Calculations on a shorted metal-ferroelectric-metal structure of Pca2_1 Hf₀.₅Zr₀.₅O₂(001) with W(110) as top and bottom electrodes (8 cation planes thick, ordered alloy, at -2% biaxial strain, bcc W strained to fit the film, abrupt single-domain model, polarization counted from cubic fluorite, at the interface that the polarization points toward) with r2SCAN+rVV10 (remark: not checked against measurements) yield a number of contacts from film O to electrode W, normalized by interface area of 9.2 per nm², a shortest contact distance between film O and electrode W atoms of 2.03 Å, a mean separation of film O and electrode W atoms in contact across the interface of 2.10 Å, a number of contacts from film Zr to electrode W, normalized by interface area of 15.8 per nm², a shortest contact distance between film Zr and electrode W atoms of 2.82 Å and a mean separation of film Zr and electrode W atoms in contact across the interface of 3.25 Å.